Re$_4$S$_4$SeTe$_3$ (space group Pm)
functional: r2SCAN+D3(BJ)
mean distance from the Re site to its 6 nearest neighbours: 2.544 Å

TiS2 (space group P-3m1), -2.4% uniaxial strain along [1-100]
functional: GFN1-xTB (tight binding)
remark: doubtful: it relaxed to a cell whose proportions differ from the given one's by over 8%; without LO-TO splitting
top optical phonon: 315 cm-1

CuCrO2 (space group C2/m), at 5 GPa
functional: mBJ
calculated band gap: 1.87 eV
lab value: CuCrO2 (R-3m) at ambient pressure: band gap = 3.2 eV

α-Bi$_2$SeO$_5$ (space group Aem2), (001) in-plane biaxial strain of +0.8%
functional: PBE+D3(BJ)
longest distance from Se to its first shell of neighbours: 1.749 Å
strain normal to the (001) plane: -0.426 %

cubic PbHfO$_3$
functional: PBE
mean electron mass: 0.28 m_e

tungsten rhenium oxide (WReO$_6$), 2D form
functional: PET-MAD-S 1.6 (machine-learned potential)
remark: without LO-TO splitting
top optical phonon: 1045 cm-1

ordered InAs$_{0.75}$P$_{0.25}$ (space group P-43m), (001) in-plane biaxial strain of +1.6%
functional: PET-OMat-S (machine-learned potential)
volume: 29.3 Å³/atom

zinc-blende GaN
functional: PET-OMAD-S+D3(BJ) (machine-learned potential)
energy relative to the wurtzite structure: 5.04 meV/atom

cuprite Cu$_2$O, +1.5% axial strain in the [110] direction
functional: HSE06
calculated band gap: 2.05 eV
lab value: unstrained Cu2O (cubic, Pn-3m): band gap = 2.17 eV (298 K)

In$_7$GaP$_4$As$_4$ (space group Pmm2), (001) in-plane biaxial strain of -0.8%
functional: PBE
volume: 27.0 Å³/atom

bismuth gallium thallium oxide (Bi$_2$GaTlO$_6$) (space group P-6m2)
functional: PBEsol
mean electron mass: 3.29 m_e

TiCrC2 (space group R-3m), +1.5% biaxial strain in the (0001) plane
functional: LDA
density of states within about 0.2 eV of the Fermi level: 0.562 states/eV per atom
mean Fermi velocity: 2.657 10⁵ m/s

beta-Sn$_3$N$_4$
functional: PBE
remark: doubtful
shear modulus (Hill average): 34.44 GPa
Young's modulus (Hill average): 93.35 GPa
elastic constant C11: 142.3 GPa
elastic constant C12: 97.08 GPa
elastic constant C13: 63.96 GPa
elastic constant C33: 241.3 GPa
lab value: Sn3N4 (γ, spinel, Fd-3m): shear modulus = 64 GPa (nanoindentation)

ordered InSe$_{0.75}$S$_{0.25}$ (space group P-3m1), P-3m1 chemical order, 17% hetero-pairs
functional: PBEsol+D3
mean electron mass: 0.09 m_e

Re4SeTe7 (space group #156), at the lattice parameters of W4SeTe7
functional: rev-vdW-DF2
calculated band gap: 0.00 eV

In$_6$Te$_3$SeS$_2$, 2D form
functional: r²SCAN
remark: doubtful
ionization energy: 5.86 eV

NaPS3 (space group C2/m)
functional: mBJ
mean electron mass: 2.09 m_e

C40 WSi$_2$
functional: optB88-vdW
lowest optical phonon at the zone centre (negative if imaginary): 142.4 cm⁻¹

GaAlSeO6 (space group P-421m)
functional: PBE
energy of formation: -1.50 eV/atom

Ba$_3$Ga$_3$Si$_2$VO$_{14}$ (space group P321)
functional: LDA
remark: doubtful
mean electron mass: 1.60 m_e

strontium tin niobium oxide (Sr$_2$SnNbO$_6$) (space group P4/mmm)
functional: PBE+U
calculated band gap: 0.00 eV

copper indium selenide (CuInSe$_2$), 2D form
functional: HSEsol
ionization energy: 6.12 eV

ordered MgS$_{0.5}$Te$_{0.5}$ (space group P3m1)
functional: PBE+D3
calculated band gap: 1.54 eV

FeAl$_6$ intermetallic (space group Cmcm)
functional: MACE-MPA-0 (machine-learned potential)
volume: 14.8 Å³/atom